{"formula": "monoclinic SnGe4S5", "sg": "C2/m", "xc": "DFT-PBEsol", "cell volume per atom [Å3/atom]": 19.9}